compound  symmetry  functional  remark  position of the strongest Raman peak above 50 cm⁻¹ [cm-1]
ZrGeO4  I41/a  DFT (r2SCAN)  with a line 78% as strong at 484 cm⁻¹  374
TlPr3O6  Cmc2_1  DFT (r2SCAN)  with a line 76% as strong at 56 cm⁻¹  497